According to r2SCAN meta-GGA, Co2 O7 P2 (P21/c, #14) (remark: not the ground state) has a magnetic moment per atom of 0.55 μB/atom.
At the r2SCAN+rVV10 level, a sheet of Fe2Ga2S5 (P-3m1) (1 layer) (remark: not the ground state) shows a magnetic moment per atom of 0.89 μB/atom.
At the PBEsol+SOC level, the Al5 Co4 Mn1(110) surface (P4/mmm, #123) (4.0 Å film) shows a magnetic moment per atom of 0.40 μB/atom.
At the r2SCAN meta-GGA level, Co5 Fe2 Ni4 Pd1 (C2/m, #12) shows a magnetic moment per atom of 1.52 μB/atom.
At the DFT (PBEsol) level, Co1 Ti4 Zr1 (P4/mmm, #123) shows a magnetic moment per atom of 0.04 μB/atom.
According to DFT (PBEsol), the Ag2 Co1 Cu3(10-10) surface (P-3m1, #164) (9.2 Å film) has a magnetic moment per atom of 0.28 μB/atom.
At the DFT (PBEsol) level, Mg3Pr (Fm-3m) shows a magnetic moment per atom of 0.59 μB/atom.
At the r2SCAN meta-GGA level, the F8 Ni2 Pt1(001) surface (C2/m, #12) (8.3 Å film) (remark: not the ground state) shows a magnetic moment per atom of 0.36 μB/atom.